Computed values

Calculations on dissociative electron attachment to gas-phase CrOF2 yielding CrF2⁻ + O with CCSD(T)//ωB97X-D3(BJ) (remark: not checked against measurements; some of this molecule's thresholds have a large triples correction) yield a thermochemical reaction threshold ΔE(0 K) of 3.58 eV.

Calculations on the electron-induced heterolytic dissociation CF3CO → CF3⁻ + CO⁺ in the gas phase (parent molecule: trifluoroacetyl radical) with r2SCAN-D4//ωB97X-D3(BJ) (remark: not checked against measurements) yield a thermochemical reaction threshold ΔE(0 K) of 12.77 eV.

With B2GP-PLYP-D3(BJ)//ωB97X-D3(BJ), we obtain for the Br⁻ + LaBr2⁺ ion-pair channel of gas-phase LaBr3 under electron impact (remark: not checked against measurements) a thermochemical reaction threshold ΔE(0 K) of 7.34 eV.

With CCSD(T)//ωB97X-D3(BJ), we obtain for the electron-induced fragmentation of gas-phase GaF into F⁺, a neutral gallium atom and 2 outgoing electrons (remark: not checked against measurements) a thermochemical reaction threshold ΔE(0 K) of 23.32 eV.